1. Ti$_{2}$CN in P3m1, no. 156: SCAN density of states within about 0.4 eV of the Fermi level 0.296 states/eV per atom
2. lithium zinc antimonide in P4/nmm, no. 129: rSCAN calculated band gap 0.00 eV
3. SbBN$_{2}$ in R3, no. 146: r²SCAN+D3(BJ) (remark: doubtful) mean electron effective mass 1.53 m_e
4. RbAgGeF$_{6}$ in P3m1, no. 156, +1.6% uniaxial deformation along [0001]: PBE calculated smallest direct gap 2.982 eV
5. 2H-WSe2 in P63/mmc: HSE06@PBE calculated smallest direct gap 1.955 eV; vs lab value: smallest direct gap 1.71 eV (2H, 77 K, A exciton transition energy, exciton binding not added)
6. MgZn$_{2}$O$_{3}$ in C2/m, no. 12, C2/m-ordered, unlike-pair fraction 44%: MACE-MPA-0 (machine-learned potential) formation energy -1.90 eV/atom
7. Hf$_{2}$MnNi in P4/mmm, no. 123, in the Hf$_{2}$RuNi lattice: rSCAN calculated band gap 0.00 eV
8. CaMnF$_{4}$ in I4/mcm, no. 140, (001) biaxial strain, ε = +2.4%: PBE largest spin moment on one atom 4.140 μB, energy relative to the unstrained cell 6.100 meV/atom, mean in-plane stress, positive in tension 2.914 GPa